## La₃O₆Sc (Amm2, orthorhombic), neutral scandium-on-lanthanum antisite (site 2 of 2), 30-atom cell, μi = μi(pure element)
r2SCAN+D3(BJ)-ATM results
formation energy: 0.75 eV

## ilmenite-type ZnSiO3 (R-3), Cr substituting for Si, 1 in 8
PBEsol+SOC results
net spin moment of the cell: 2.001 μB
largest spin moment on one atom: 1.971 μB
largest orbital moment on one atom, in size: 0.288 μB